Simulation summary

crystal & case & method & largest C-In-F angle [degrees] & smallest C-In-N angle [degrees] & largest C-In-N angle [degrees] & F-In-N angle [degrees] \\
\hline
gaseous InMeF(dmp)⁺ & doublet, cation of: (3-dimethylaminopropyl)fluoro(methyl)indium & ωB97X-D3(BJ) & 140 & 80 & 123 & 93 \\
gaseous InMeF(dmp) & name: (3-dimethylaminopropyl)fluoro(methyl)indium & ωB97X-D3(BJ) & 110 & 84 & 107 & 91 \\